Computed values

When Ag on La's site in hexagonal La2O3 (P-3m1) is calculated with DD-RSH-CAM, the displacement of the Ag atom from the lattice site (charge -4) is 0.76 Å.